We ran HSE06 on Rh substituting for In in bixbyite In2O3 (In(S6) site, q = 0) and found that its shortest Rh–O distance around Rh (×6) is 2.07 Å and its stretching force constant between rhodium and each of its 6 nearest oxygen atoms is 5.8 eV/Å².